crystal; space group; functional; result
InNaSiS₄; Cmcm; r²SCAN; E_form -0.94 eV atom⁻¹
RhNiMn₆; P4/mmm; r²SCAN; "⟨V_Bader⟩(Mn) 12.4 Å^3; ⟨V_Bader⟩(Ni) 14.5 Å^3; ⟨V_Bader⟩(Rh) 18.8 Å^3"
Ba2IrSi; P-3m1; r²SCAN; ρλ product along the least favorable axis 69.3 ×10⁻¹⁶ Ω m²
Pt₂NiB; Pnma; r²SCAN; "local magnetic moment on Ni 0.46 μB; local magnetic moment on Pt 0.06 μB"
PtY₃; Pnma; r²SCAN; local magnetic moment on Pt 0.03 μB
olivine Mn₂GeS₄; -; r²SCAN; magnetic moment per atom 0.00 μB/atom
WTl₃Br₈; Cmc2₁; r²SCAN+U+rVV10; "⟨V_Bader⟩(Tl) 29.7 Å^3; ⟨V_Bader⟩(W) 14.2 Å^3; ⟨V_Bader⟩(Br) 34.2 Å^3"
CrW2O6; P3; r²SCAN+U shifted to the HSE06 gap; "long-wavelength refractive index 2.92; electronic dielectric constant 8.52; n(589 nm) 2.62; birefringence in the long-wavelength limit 0.059; birefringence at 589 nm 0.357; energy at which direct absorption first reaches 1 per micrometre 0.64 eV"